Simulation summary

SbAsO4, F substituting for O (site 3 of 3) in a sheet, 1 in 16 / PBEsol+D3 / cell spin magnetic moment: 1 Bohr magnetons / largest local magnetic moment (spin contribution): 0.380 Bohr magnetons
In2PSb (P3m1), neutral In vacancy (next to 3 P and 1 Sb), 36-atom cell / vdW-DF-cx (remark: doubtful) / cell spin magnetic moment: 0.303 Bohr magnetons / largest local magnetic moment (spin contribution): 0.038 Bohr magnetons
α-Si₃N₄, S_N (site 4 of 4), site fraction 1/16 / r2SCAN+rVV10 / cell spin magnetic moment: 0.973 Bohr magnetons / largest local magnetic moment (spin contribution): 0.074 Bohr magnetons
InSc₂N₃ (P-3m1, #164), neutral V_In, simulation box of 48 atoms / r2SCAN+rVV10 (remark: doubtful: the moment doesn't fit the electron count, so bands are partly filled on this k-mesh) / cell spin magnetic moment: 1.998 Bohr magnetons / largest local magnetic moment (spin contribution): 0.222 Bohr magnetons
vacancy-ordered double perovskite PtCs₂I₆, neutral V_Cs, simulation box of 36 atoms / PBEsol (remark: doubtful: the moment doesn't fit the electron count, so bands are partly filled on this k-mesh) / cell spin magnetic moment: 0.782 Bohr magnetons / largest local magnetic moment (spin contribution): 0.022 Bohr magnetons
Zr₂TiHfSi₄O₁₆ (C2, #5), neutral V_Si (site 1 of 3), simulation box of 24 atoms / AM05 / cell spin magnetic moment: 4 Bohr magnetons / largest local magnetic moment (spin contribution): 0.577 Bohr magnetons
NbTaO₅ (Pm, #6), neutral V_Nb, simulation box of 28 atoms / SCAN (remark: doubtful: the moment doesn't fit the electron count, so bands are partly filled on this k-mesh) / cell spin magnetic moment: 0.846 Bohr magnetons / largest local magnetic moment (spin contribution): 0.448 Bohr magnetons
C, B_C in a sheet, doped with 3.12% boron, biaxially strained in-plane by +2% / PBEsol (remark: doubtful: the moment doesn't fit the electron count, so bands are partly filled on this k-mesh) / cell spin magnetic moment: 0.556 Bohr magnetons / largest local magnetic moment (spin contribution): 0.019 Bohr magnetons
Zn₂BeS₃ (P3m1, #156), In_Zn (site 2 of 2), 12.5% In doping / r²SCAN (remark: doubtful: the moment doesn't fit the electron count, so bands are partly filled on this k-mesh) / cell spin magnetic moment: 0.775 Bohr magnetons / largest local magnetic moment (spin contribution): 0.202 Bohr magnetons
perovskite KMgF3 (Pm-3m), neutral Li interstitial, 40-atom cell / r2SCAN+rVV10 (remark: doubtful) / cell spin magnetic moment: 0.407 Bohr magnetons / largest local magnetic moment (spin contribution): 0.005 Bohr magnetons
W4S5Se3 (Pm), V substituting for W (site 3 of 4), 12.5% V / PBE+D3(BJ) (remark: doubtful: the moment doesn't fit the electron count, so bands are partly filled on this k-mesh) / cell spin magnetic moment: 0.658 Bohr magnetons / largest local magnetic moment (spin contribution): 0.291 Bohr magnetons
AlGaAsP (I2₁2₁2₁, #24), Ge_As, site fraction 1/8 / r²SCAN (remark: doubtful) / cell spin magnetic moment: 0.295 Bohr magnetons / largest local magnetic moment (spin contribution): 0.053 Bohr magnetons
cinnabar (HgS) (P3221), As substituting for S, 1 in 12 / SCAN / cell spin magnetic moment: 1 Bohr magnetons / largest local magnetic moment (spin contribution): 0.318 Bohr magnetons
cubic antiperovskite Na₃OCl, Te_Cl, site fraction 1/8 / r²SCAN / cell spin magnetic moment: 1 Bohr magnetons / largest local magnetic moment (spin contribution): 0.207 Bohr magnetons
ZnI2O6 (P21), Si substituting for I (site 1 of 2), 12.5% Si / PBEsol / cell spin magnetic moment: 1 Bohr magnetons / largest local magnetic moment (spin contribution): 0.167 Bohr magnetons
Zn₂Mg₅O₇ (C2/m, #12), Cu_Mg (site 1 of 3), 20% Cu doping / PBE / cell spin magnetic moment: 1 Bohr magnetons / largest local magnetic moment (spin contribution): 0.586 Bohr magnetons